Calculated properties

| formula | space group | method | result |
|---|---|---|---|
| CH3Cl | #36 | r2SCAN+D3(BJ) | calculated smallest valence-to-conduction band gap at the same k-point 6.180 eV |
| Mg6Bi2N | #225 | HSEsol+SOC | calculated band gap 0.0 eV |
| indium bismuthide (InBi) | #216 | WC | density of states N(E) averaged over approximately EF ± 0.4 eV 0.128 states/eV per atom |
| Ra4AsP3H4 | #160 | DFT (PBEsol) | V/N 26 Å³/atom |